CuScAlO4 (P2/c) | r2SCAN meta-GGA | V/N: 10.7 Å^3/atom
Ga<sub>2</sub>SnO<sub>3</sub> (R-3, #148) | r2SCAN+rVV10 | V/N: 17.0 Å^3/atom
Ni4Bi2S (P1) | r2SCAN+rVV10 | V/N: 17.5 Å^3/atom
ScB3S6 (P2/m) | r2SCAN+rVV10 | V/N: 17.2 Å^3/atom